First-principles data

With r2SCAN, we obtain for AlCu4Zn in P4/nmm, no. 129 a net magnetic moment μ of 0.0 μB/atom.
With r²SCAN+U, we obtain for Cs3MoO5 in Ibam, no. 72 (remark: the magnetic order is undecided) a net magnetic moment μ of 0.1 μB/atom.
Calculations on Hf2IrN2 in I4/mmm with r2SCAN yield a net magnetic moment μ of 0.0 μB/atom.
Calculations on PdSi in I4/mmm with r2SCAN yield a net magnetic moment μ of 0.0 μB/atom.